Q: What does PBEsol give for Zn₂CuY₃ in P4/mmm?
A: The wavenumber of the lowest-lying optical phonon at the Brillouin zone centre (negative if imaginary) is 74.44 cm-1.

Task: estimate the PBEsol result for ZnAgHf in I4mm.
Answer: wavenumber of the lowest-lying optical phonon at the Brillouin zone centre (negative if imaginary) 113.8 cm-1

Task: estimate the PBEsol result for AgCu2Al4 in R-3m.
Answer: wavenumber of the lowest-lying optical phonon at the Brillouin zone centre (negative if imaginary) 59.31 cm-1

Q: What does PBEsol give for Rh₉Sc₂La in C2/m?
A: The wavenumber of the lowest-lying optical phonon at the Brillouin zone centre (negative if imaginary) is 26.40 cm-1.

Q: What does PBEsol give for MoTaAs₂ in P3̄m1?
A: The wavenumber of the lowest-lying optical phonon at the Brillouin zone centre (negative if imaginary) is 153.8 cm-1.

Q: What does MACE-MPA-0 (machine-learned potential) give for Mg3IrGa3Ge2 in P-62m?
A: The wavenumber of the lowest-lying optical phonon at the Brillouin zone centre (negative if imaginary) is 76.45 cm-1.

Task: estimate the SevenNet-0 (machine-learned potential) result for RhFeS₄ in P2₁/c.
Answer: wavenumber of the lowest-lying optical phonon at the Brillouin zone centre (negative if imaginary) 75.96 cm-1

Q: What does LDA give for SrBaSbI in R3m?
A: The wavenumber of the lowest-lying optical phonon at the Brillouin zone centre (negative if imaginary) is 63.09 cm-1.